Task: estimate the LDA result for Ga-substituted wurtzite Al0.75Sc0.25N (16.7% cation-site substitution) ((0001) film at 0% biaxial strain, one quasi-random Al28Sc12Ga8N48 cell) (remark: not checked against measurements).
Answer: unit-cell edge length a 3.207 Å and cell parameter c 5.001 Å

Q: What does GGA-PBEsol give for rock salt GaN with Lu on 41.7% of the cation sites (stress-free, one quasi-random Ga28Lu20N48 cell) (remark: not checked against measurements)?
A: The unit-cell edge length a is 4.498 Å.

Q: What does r2SCAN+rVV10 give for Si-doped rutile TiO2 (1 Si replacing Ti in 8 formula units) ((110) film at +2% biaxial strain, space group C2, the ideal rutile cell's axes a ≤ b) (remark: not checked against measurements; for one orientation of the dopants)?
A: The unit-cell edge length a is 4.559 Å, the cell parameter along the b axis is 4.559 Å, the unit-cell edge length c is 2.980 Å, the volume per formula unit is 30.96 Å³ and the largest cell-angle deviation Δθ_max from 90° is 1.6 °.

Q: What does r2SCAN+rVV10 give for Mg and Si co-doped wurtzite AlN (16.7% and 16.7% of cation sites, respectively) ((0001) film at +1% biaxial strain, one quasi-random Al32Mg8Si8N48 cell) (remark: not checked against measurements)?
A: The unit-cell edge length a is 3.147 Å and the cell parameter c is 4.952 Å.

Task: estimate the GGA-PBEsol result for polar orthorhombic ZrO2 (space group 29) with a cation-site Ce fraction of 6.25% ((001) film at -2% biaxial strain, one quasi-random Zr30Ce2O64 cell) (remark: not checked against measurements).
Answer: unit-cell edge length a 5.168 Å, unit-cell edge b 4.976 Å and cell parameter c 5.172 Å

Q: What does r²SCAN give for B4 Zn0.67Mg0.33O with 8.33% Se occupancy of the anion site (stress-free, one quasi-random Zn32Mg16O44Se4 cell) (remark: not checked against measurements)?
A: The unit-cell edge length a is 3.305 Å and the cell parameter c is 5.282 Å.

Task: estimate the GGA-PBEsol result for Co (space group No. 194) (under a constant hydrostatic pressure of 4 GPa).
Answer: lattice parameter along the a axis 2.445 Å and cell parameter along the c axis 3.948 Å

Task: estimate the r²SCAN result for layered hexagonal phase of AlN containing magnesium at 8.33% and titanium at 8.33% of the cation sites, constrained to stay flat (clamped to the wurtzite phase's (0001) plane at 0% biaxial strain, one quasi-random Al40Mg4Ti4N48 cell) (remark: not checked against measurements).
Answer: unit-cell edge length a 3.151 Å and cell parameter c 4.418 Å

Q: What does LDA give for erbium-doped AlN, rocksalt phase, doping level 50% of cation sites (stress-free, one quasi-random Al24Er24N48 cell) (remark: not checked against measurements)?
A: The unit-cell edge length a is 4.492 Å.

Task: estimate the r²SCAN result for a zb-GaN supercell whose cation sublattice is 8.33% beryllium and whose anion sublattice is 8.33% oxygen (stress-free, one quasi-random Ga44Be4N44O4 cell) (remark: not checked against measurements).
Answer: unit-cell edge length a 4.458 Å

Task: estimate the HSE06 result for vacancy-compensated Dy-doped Pca2₁ HfO2, Dy on 18.8% of cation sites and vacancies on 4.69% of O sites (stress-free, one quasi-random Hf26Dy6O61 cell) (remark: not checked against measurements; the polar phase is strongly distorted).
Answer: unit-cell edge length a 5.229 Å, unit-cell edge b 5.116 Å and cell parameter c 5.139 Å

Q: What does LDA give for wurtzite AlN with Ca on 8.33% of the cation sites and Ti on 8.33% of the cation sites ((0001) film at -2% biaxial strain, one quasi-random Al40Ca4Ti4N48 cell) (remark: not checked against measurements)?
A: The unit-cell edge length a is 3.099 Å and the cell parameter c is 5.058 Å.